Ti5NiPd2Si8 (Pm) was studied in MACE-MPA-0 (machine-learned potential), where its isotropic shear modulus μ (Hill approximation) equals 37.90 GPa, its E_Hill equals 103.1 GPa, its highest Γ-point phonon frequency of the simulation cell equals 380.1 1/cm and its ΔE_mix vs. Pm Ti5Pd3Si8 and Pm Ti5Ni3Si8 equals 16.2 meV atom⁻¹.
Within DFT-r2SCAN, the point defect W_Mo in molybdenite (MoS2) (P6_3/mmc) (+1.5% biaxial strain in the (0001) plane, 1/8 doping) (remark: doubtful: it includes the strain energy of another functional's geometry) is found to have a ΔE_sub of 0.25 eV.